DFT results

r²SCAN run on NaC3O3 (Fddd) finished: average Bader volume per Na atom = 8.7 Å³, average Bader volume per C atom = 7.1 Å³, average Bader volume per O atom = 16.6 Å³
r²SCAN run on CuBaKH4 (P21/m) finished: ΔE(VB1–VB2) = 0.23 eV